DFT results

With r2SCAN on r2SCAN+rVV10 geometries, we obtain for a free-standing (001) film of 6 cation layers cut from polar orthorhombic (Pca21) HfO2 (polar axis c, with 1 HCl taken up on each face per 26 Å² cell, faces named by its polarization as cut) (remark: not checked against measurements) a bulk energy of the parent phase with respect to monoclinic P21/c bulk of 61.7 meV per cation.